Computed values

amorphous In-Zn oxide (In:Zn = 1:2), In atom (with a share of the trapped electrons; neighbours O at 2.14, 2.15 and 2.17 Å; nearest metal Zn at 2.63 Å; 1.3 Å from the defect) at an O vacancy (charge 0; the missing O was bonded to 1 In and 3 Zn; nearest metals In at 1.3 Å, Zn at 1.7 Å, Zn at 2.4 Å, Zn at 2.6 Å and Zn at 3.5 Å) by HSE06 on r2SCAN geometries (remark: such values missed their lab check, which had only other elements; a learned potential made the glass; the sign means little, as η is near 1) => quadrupole coupling C_Q of ¹¹⁵In -337 MHz, field-gradient asymmetry η 0.90
a-InGaZnO (In:Ga:Zn = 3:1:2), In atom (bonded to 6 O; 2.90 Å from the defect) at interstitial H (charge +1; as a hydroxyl; nearest metals Zn at 2.2 Å, Ga at 2.5 Å, In at 2.6 Å, In at 2.9 Å and In at 2.9 Å) by r2SCAN (remark: such values missed their lab check, which had only other elements; a learned potential made the glass) => quadrupole coupling C_Q of ¹¹⁵In -279 MHz, field-gradient asymmetry η 0.76
amorphous In-Ga-O with In:Ga = 1:5, In atom (with a share of the trapped electrons; neighbours O at 2.13, 2.14, 2.15, 2.24 and 2.49 Å; nearest metal Ga at 2.92 Å; 2.0 Å from the defect) at an O vacancy (charge 0; the missing O was bonded to 2 In and 2 Ga; nearest metals In at 2.0 Å, In at 2.0 Å, Ga at 2.1 Å, Ga at 2.5 Å and Ga at 3.1 Å) by HSE06 on r2SCAN geometries (remark: such values missed their lab check, which had only other elements; a learned potential made the glass) => quadrupole coupling C_Q of ¹¹⁵In 239 MHz, field-gradient asymmetry η 0.30
non-crystalline In$_2$O$_3$, In atom (bonded to 5 O; 2.65 Å from the defect) at interstitial H (charge -1; as a hydroxyl; nearest metals In at 2.6 Å, In at 2.7 Å, In at 2.7 Å, In at 3.2 Å and In at 3.2 Å) by r2SCAN (remark: such values missed their lab check, which had only other elements; a learned potential made the glass; it may ionize in a larger cell; metals trap two of the electrons, and in HSE06 such forms are almost never as stable as charge +1; includes a lasting rearrangement of the glass) => quadrupole coupling C_Q of ¹¹⁵In -307 MHz, field-gradient asymmetry η 0.08
amorphous In-Ga-Zn oxide (In:Ga:Zn = 1:4:1), In atom (bonded to 6 O at 2.07 to 2.33 Å), defect-free, quenched sample 1 by r2SCAN (remark: such values missed their lab check, which had only other elements; a learned potential made the glass) => quadrupole coupling C_Q of ¹¹⁵In 213 MHz, field-gradient asymmetry η 0.40
amorphous In-Ga-O with In:Ga = 3:1, In atom (bonded to 5 O; 3.28 Å from the defect) at an O vacancy (charge 0; the missing O was bonded to 3 In and 1 Ga; nearest metals Ga at 1.5 Å, In at 1.8 Å, In at 2.4 Å, In at 3.3 Å and Ga at 3.3 Å) by HSE06 on r2SCAN geometries (remark: such values missed their lab check, which had only other elements; a learned potential made the glass) => quadrupole coupling C_Q of ¹¹⁵In -278 MHz
a-InGaZnO (In:Ga:Zn = 4:2:3), In atom (bonded to 5 O; 3.27 Å from the defect) at an O vacancy holding one H (charge +1; as H on metal; the missing O was bonded to 1 In, 1 Ga and 1 Zn; nearest metals Ga at 2.0 Å, Zn at 2.0 Å, In at 2.2 Å, In at 3.2 Å and In at 3.3 Å) by HSE06 on r2SCAN geometries (remark: such values missed their lab check, which had only other elements; a learned potential made the glass; includes a lasting rearrangement of the glass) => quadrupole coupling C_Q of ¹¹⁵In -220 MHz
non-crystalline InGaZnO$_4$, In atom (bonded to 5 O; to 6 O without the defect; 2.72 Å from the defect) at interstitial H (charge +1; as a hydroxyl; nearest metals Ga at 2.4 Å, Zn at 2.5 Å, In at 2.7 Å, Ga at 2.8 Å and In at 3.1 Å) by HSE06 on r2SCAN geometries (remark: such values missed their lab check, which had only other elements; a learned potential made the glass; the sign means little, as η is near 1) => quadrupole coupling C_Q of ¹¹⁵In -395 MHz